r2SCAN+rVV10 predicts that YbOBr (space group P4/nmm) has a spin splitting between the valence band edges of 0.23 eV and a CBM offset between the two spin channels of 4.36 eV.
r2SCAN predicts that RbCr2PaO8 (space group C2/m) has a spin splitting between the valence band edges of 2.31 eV and a CBM offset between the two spin channels of 0.63 eV.
r2SCAN+U gives Ce2SiO4Se (space group Pbcm) a spin splitting between the valence band edges of 0.34 eV and a CBM offset between the two spin channels of 0.79 eV.
r2SCAN+rVV10 gives CrSeI (space group Cmcm) a spin splitting between the valence band edges of 0.07 eV and a CBM offset between the two spin channels of 1.49 eV.
r2SCAN+U predicts that MgMnV4O12 (space group C2) has a spin splitting between the valence band edges of 1.30 eV and a CBM offset between the two spin channels of 0.05 eV.
r2SCAN+U gives Mg2NiSbO6 (space group P21/m) a spin splitting between the valence band edges of 0.23 eV and a CBM offset between the two spin channels of 2.04 eV.
r2SCAN gives monoclinic Gd2W3O12 a spin splitting between the valence band edges of 0.01 eV and a CBM offset between the two spin channels of 0.10 eV.
r2SCAN+U predicts that TlNpSn2I8 (space group P2/m) has a spin splitting between the valence band edges of 0.15 eV and a CBM offset between the two spin channels of 0.18 eV.
r2SCAN+U predicts that YTiSi2O7 (space group C2) has a spin splitting between the valence band edges of 2.56 eV and a CBM offset between the two spin channels of 0.62 eV.
r2SCAN+U predicts that Ba4NpPu3O12 (space group R-3) has a spin splitting between the valence band edges of 0.13 eV and a CBM offset between the two spin channels of 1.01 eV.
r2SCAN+U predicts that SrCrF4 (space group I4/mcm) has a spin splitting between the valence band edges of 3.94 eV and a CBM offset between the two spin channels of 0.05 eV.
r2SCAN+rVV10 gives C8H20N2NiO6 (space group P21/c) a spin splitting between the valence band edges of 0.62 eV and a CBM offset between the two spin channels of 1.16 eV.